Simulation summary

α-Al2O3 (R-3c), Mg on Al's site next to Y on Al's site, charge +2, spin 3/2, about C1 symmetry, nucleus: O with 4 Al at 1.88 to 2.06 Å, 2.43 Å from the atom with the most spin; HSE06; net p-electron spin within the atom's projector augmented-wave sphere 0.165 electrons